Simulation summary

Task: estimate the MACE-MPA-0 (machine-learned potential) result for GaAl (C2/m) (+3% biaxial strain in the (001) plane).
Answer: elastic strain energy 5.935 meV atom⁻¹ and direction-averaged in-plane stress σ_ip (positive for tension) 1.708 GPa

Task: estimate the PBE+D3 result for 4H-SnS2 (under biaxial strain of +0.8% in the (0001) plane).
Answer: elastic strain energy 1.283 meV atom⁻¹ and direction-averaged in-plane stress σ_ip (positive for tension) 1.090 GPa

Task: estimate the DFT (PBE) result for ZrTi3O8 (P1) (-0.5% biaxial strain in the (001) plane).
Answer: elastic strain energy 0.459 meV atom⁻¹ and direction-averaged in-plane stress σ_ip (positive for tension) -1.018 GPa

Task: estimate the r2SCAN+rVV10 result for In3Ga2P2As3 (R3m) (+0.5% biaxial strain in the (0001) plane).
Answer: elastic strain energy 0.541 meV atom⁻¹ and direction-averaged in-plane stress σ_ip (positive for tension) 0.697 GPa

Task: estimate the MACE-MPA-0 (machine-learned potential) result for Ti4In2CN (P-3m1) (+3% uniaxial strain along [11-20]).
Answer: elastic strain energy 8.486 meV atom⁻¹ and tension-positive uniaxial stress 5.963 GPa

Q: What does EAM (force field) give for Al4Ni3 (No. 12) (under biaxial strain of +2.4% in the (100) plane)?
A: The elastic strain energy is 8.575 meV atom⁻¹ and the direction-averaged in-plane stress σ_ip (positive for tension) is 3.878 GPa.

Task: estimate the PET-OMAD-S (machine-learned potential) result for Ti2ZrSr3O9 (No. 123) ((001) biaxial strain, ε_∥ = +3%, ε_⊥ = 0).
Answer: elastic strain energy 26.86 meV atom⁻¹ and direction-averaged in-plane stress σ_ip (positive for tension) 10.54 GPa

Q: What does PET-OMat-S+D3(BJ) (machine-learned potential) give for hexagonal La2O3 (No. 164) ((0001) biaxial strain, ε_∥ = +3%, ε_⊥ = 0)?
A: The elastic strain energy is 27.45 meV atom⁻¹ and the direction-averaged in-plane stress σ_ip (positive for tension) is 8.410 GPa.

Task: estimate the DFT (PBEsol) result for InGaCu2Se4 (No. 82) (under biaxial strain of -2.4% in the (001) plane).
Answer: elastic strain energy 6.194 meV atom⁻¹ and direction-averaged in-plane stress σ_ip (positive for tension) -1.860 GPa

Task: estimate the GFN1-xTB (tight binding) result for Al6GaP7 (No. 160) (uniaxial strain ∥ [1-100]: +3%).
Answer: elastic strain energy 5.919 meV atom⁻¹ and tension-positive uniaxial stress 2.940 GPa

Q: What does CHGNet 0.3.0+D3(BJ) (machine-learned potential) give for cubic perovskite NiKF3 (under biaxial strain of +1.6% in the (001) plane)?
A: The elastic strain energy is 2.053 meV atom⁻¹ and the direction-averaged in-plane stress σ_ip (positive for tension) is 1.553 GPa.

Q: What does PET-OMat-S (machine-learned potential) give for Hf2TiO6 (No. 21) (+3.6% shear deformation between [100] and [010])?
A: The elastic strain energy is 1.576 meV atom⁻¹ and the τ is 0.600 GPa.

Q: What does DFT (PBEsol) give for Cs2ZrI6 (Fm-3m) (+1.6% biaxial strain in the (001) plane)?
A: The elastic strain energy is 0.949 meV atom⁻¹ and the direction-averaged in-plane stress σ_ip (positive for tension) is 0.217 GPa.

Q: What does DFT (PBEsol) give for NbTaO5 (No. 26) ((010) biaxial strain, ε_∥ = +2.4%, ε_⊥ = 0)?
A: The elastic strain energy is 3.283 meV atom⁻¹ and the direction-averaged in-plane stress σ_ip (positive for tension) is 1.632 GPa.

Task: estimate the r2SCAN meta-GGA result for InAlAsSb (R3m) (-1.5% uniaxial strain along [0001]).
Answer: elastic strain energy 1.984 meV atom⁻¹ and tension-positive uniaxial stress -1.475 GPa

Task: estimate the PBE+D3(BJ) result for beta-quartz SiO2 (under biaxial strain of -3% in the (11-20) plane).
Answer: elastic strain energy 13.89 meV atom⁻¹ and direction-averaged in-plane stress σ_ip (positive for tension) -5.374 GPa

Task: estimate the rigid-ion Morse (force field) result for ordered Mg0.5Zn0.5O (No. 166) (uniaxial strain ∥ [0001]: +1.5%).
Answer: elastic strain energy 1.840 meV atom⁻¹ and tension-positive uniaxial stress 4.269 GPa

Task: estimate the MEAM (force field) result for MnCo2Fe3 (No. 123) (under biaxial strain of -3% in the (001) plane).
Answer: elastic strain energy 9.305 meV atom⁻¹ and direction-averaged in-plane stress σ_ip (positive for tension) -3.497 GPa

Task: estimate the Stillinger-Weber (force field) result for ZnHgCdS3 (No. 156) (under biaxial strain of -2% in the (0001) plane).
Answer: elastic strain energy 8.288 meV atom⁻¹ and direction-averaged in-plane stress σ_ip (positive for tension) -2.908 GPa

Q: What does GFN1-xTB (tight binding) give for Ti2CN (No. 166) (under biaxial strain of +0.75% in the (0001) plane)?
A: The elastic strain energy is 1.691 meV atom⁻¹ and the direction-averaged in-plane stress σ_ip (positive for tension) is 3.341 GPa.

Task: estimate the PET-OMAD-S+D3(BJ) (machine-learned potential) result for WMoS2Se2 (Pm) (+2% biaxial strain in the (001) plane).
Answer: elastic strain energy 11.79 meV atom⁻¹ and direction-averaged in-plane stress σ_ip (positive for tension) 5.194 GPa

Task: estimate the PBE+D3 result for Al4P2AsSb (P-42m) (-3.6% uniaxial strain along [110]).
Answer: elastic strain energy 10.74 meV atom⁻¹ and tension-positive uniaxial stress -4.096 GPa

Q: What does DFT-LDA give for Mo2SSe3 (P3m1) (+1.5% biaxial strain in the (0001) plane)?
A: The elastic strain energy is 6.230 meV atom⁻¹ and the direction-averaged in-plane stress σ_ip (positive for tension) is 3.584 GPa.

Q: What does MACE-MPA-0 (machine-learned potential) give for AlGaCu2Se4 (No. 82) (-1.5% [001] uniaxial strain, lateral dimensions fixed)?
A: The elastic strain energy is 1.288 meV atom⁻¹ and the tension-positive uniaxial stress is -1.229 GPa.